First-principles data

Calculations on ordered In0.5Ga0.5N (P3m1) (+1% equibiaxial strain in (10-10)) with DFT (PBEsol) yield a strain-induced change in total energy of 2.279 meV/atom and an average in-plane normal stress (+ tensile, − compressive) of 2.865 GPa.